DFT-PBE gives a neutral Sn interstitial in GeSiCSn [P3m1] (36-atom cell) a max. displacement of host atoms of 2.029 Å.

DFT-PBEsol gives neutral N at an interstitial site in V$_2$H [#141] (24-atom supercell) a max. displacement of host atoms of 2.421 Å.

DFT-PBE predicts that a neutral O vacancy (next to 1 Hf and 1 Zr) in Zr$_3$HfO$_8$ [#121] (24-atom supercell) has a max. displacement of host atoms of 0.240 Å.

DFT-PBE gives a neutral native Ta interstitial in NbTaNa$_2$O$_6$ [#146] (40-atom supercell) a max. displacement of host atoms of 3.256 Å.

DFT-PBEsol predicts that neutral O at an interstitial site in Si (32-atom supercell) has a max. displacement of host atoms of 0.406 Å.

DFT-PBE gives a neutral Si interstitial in wurtzite SiGe [P63mc] (48-atom cell) a max. displacement of host atoms of 2.531 Å.

PBE+D3(BJ) predicts that a neutral native Sn interstitial in SnTaSe$_4$ [#10] (24-atom supercell) has a max. displacement of host atoms of 0.401 Å.

DFT-PBE predicts that neutral H at an interstitial site in Ge$_3$N$_4$ [#159] (28-atom supercell) has a max. displacement of host atoms of 0.255 Å.

PBE+D3(BJ) predicts that a neutral native Se interstitial in W$_3$S$_4$Se$_2$ [#156] (36-atom supercell) has a max. displacement of host atoms of 1.704 Å.

DFT-PBE predicts that a neutral native K interstitial in PdK$_2$C$_2$ [#164] (30-atom supercell) has a max. displacement of host atoms of 0.682 Å.

DFT-r2SCAN predicts that a neutral native Rh interstitial in Rh (27-atom supercell) has a max. displacement of host atoms of 0.369 Å.

DFT-PBE gives neutral antisite P on the Al sublattice (next to 1 N) in Al$_3$GaN$_3$P [#156] (32-atom supercell) (remark: doubtful: a reported test of magnetic order or of stability may not show what is said of it) a max. displacement of host atoms of 0.796 Å.